Calculated properties

orthorhombic MoMg3N4 (space group Pmn2_1)
functional: PET-OMAD-S (machine-learned potential)
volume: 12.8 Å³ per atom